Computed values

[PBEsol] Li2MgIn (Fm-3m): intrinsic resistivity at 300 K = 9.1 uOhm cm